Simulation summary

HSE06 on r²SCAN+rVV10 geometries gives antipolar orthorhombic (Pbca) ZrO2 with Ni on 6.25% of the cation sites and compensating vacancies on 3.12% of the O sites (stress-free, one quasi-random Zr30Ni2O62 cell) (remark: not checked against measurements) an energy relative to the polar Pca21 phase of -0.7 meV per formula unit.

HSE06-D3(BJ)//r²SCAN+rVV10 with a CCSD(T) cluster correction predicts that the etch step (*O)3SiBr + HF(g) → (*O)3SiF + HBr(g) (HF replacing Br) on α-cristobalite SiO2(101) with 4.9 single silanols per nm² (1.63 nm² cell) (remark: r2SCAN+rVV10 missed its lab check on barriers) has an activation barrier (from the adsorbed state) of 1.81 eV, a transition-state energy (relative to the separated reactants) of 1.31 eV and a reverse barrier (from the adsorbed products) of 2.17 eV.

r²SCAN+rVV10 predicts that polar orthorhombic (Pca21) ZrO2 ((001) film at +1% biaxial strain, lowest unconstrained path found for polarization reversal in 32 formula units) has a volume per cation site (at the transition state) of 34.34 Å³ and a theoretical band gap (at the transition state) of 4.45 eV.

r²SCAN+rVV10 gives a shorted capacitor of polar (Pca21) HfO2 (001) between W(110) electrodes (6 cation planes thick, bcc W strained to fit the film, abrupt single-domain model, polarization counted from cubic fluorite, planes counted from the interface that the polarization points away from) (remark: not checked against measurements) a density of states at the Fermi level in cation plane 1 of 0.10 per eV per cation, a density of states at the Fermi level in cation plane 2 of 0.0054 per eV per cation, a density of states at the Fermi level in cation plane 3 of 0.00032 per eV per cation, a density of states at the Fermi level in cation plane 4 of 0.00070 per eV per cation, a density of states at the Fermi level in cation plane 5 of 0.0091 per eV per cation and a density of states at the Fermi level in cation plane 6 of 0.26 per eV per cation.

LAK ΔSCF on r²SCAN geometries gives an O atom (neighbours Zn at 1.99 Å (which has 4 O), Zn at 2.00 Å (4 O), Ga at 2.06 Å (5 O), In at 2.25 Å (5 O); 2.3 Å from the defect) at an O vacancy (charge +2; the missing O was bonded to 1 In, 1 Ga and 2 Zn; nearest metals Zn at 1.8 Å, Zn at 1.8 Å, Ga at 2.7 Å, In at 3.0 Å and Zn at 3.0 Å) in amorphous InGaZnO4 (cooled at 3 K/ps) (remark: not checked against measurements; a learned potential made the glass; includes a lasting rearrangement of the glass; without the cell's charged background, about 0.2 eV higher per unit of positive charge) a core-level O 1s binding-energy shift (relative to its element's mean in the defect-free film) of 0.46 eV.

r²SCAN predicts that a Zn atom (bonded to 4 O; 3.88 Å from the defect) at interstitial H (charge -1; as a hydroxyl; nearest metals Zn at 2.5 Å, In at 2.7 Å, Ga at 2.8 Å, In at 2.8 Å and In at 3.0 Å) in amorphous In-Ga-Zn oxide (In:Ga:Zn = 1:3:2) (remark: such values missed their lab check; a learned potential made the glass; metals trap two of the electrons, and in HSE06 such forms are almost never as stable as charge +1; includes a lasting rearrangement of the glass) has a quadrupole coupling C_Q of ⁶⁷Zn of 16.9 MHz and a field-gradient asymmetry η of 0.74.

LAK on r²SCAN geometries predicts that an In atom (bonded to 5 O; to 6 O without the defect; 2.35 Å from the defect) at an O vacancy (charge +2; the missing O was bonded to 2 In and 1 Zn; nearest metals Zn at 2.2 Å, In at 2.3 Å, In at 2.7 Å, Zn at 3.2 Å and In at 3.3 Å) in amorphous In-Ga-Zn oxide (In:Ga:Zn = 5:1:3) (remark: such values missed their lab check, which had only other elements; a learned potential made the glass) has a quadrupole coupling C_Q of ¹¹⁵In of 222 MHz.

GGA-PBEsol gives polar orthorhombic (Pca21) HfO₂ with Y on 6.25% of the cation sites and Ta on 6.25% of the cation sites (stress-free, one quasi-random Hf28Y2Ta2O64 cell) (remark: not checked against measurements) a theoretical band gap (counting any defect levels) of 3.73 eV.